Formula; System; Functional; Remark; Result
α-cristobalite SiO2(101) surface with 4.9 single silanol groups/nm²; "reaction O-AlMeCl* + H2O2 → O-AlCl(OOH)* + CH4 (co-reactant's ligand exchange; following O-H* + AlMe2Cl → O-AlMeCl* + CH4; the grafted Al is bonded to one O and one OH of the surface), 1.63 nm² surface cell"; r²SCAN+rVV10; -; "calculated band gap of the thin slab before the reaction step (surface states included) 5.51 eV; calculated electronic gap of the thin slab model with its surface states following the reaction and release of any volatile product 5.27 eV"
H-Si(100) surface (2×1, 1 H on each dimer atom); etch step (*Si)2(*SiH)SiH → the surface without it + SiH2(g) (SiH2 leaving, with its neighbour's H), 1.18 nm² supercell; HSE06-D3(BJ)//r²SCAN+rVV10; its k-points omit Γ, so the gap may be too wide; "calculated initial thin-slab band gap including surface states 2.12 eV; highest occupied level of the slab relative to the vacuum level before reaction -5.50 eV; lowest unoccupied level of the slab relative to the vacuum level before reaction -3.38 eV"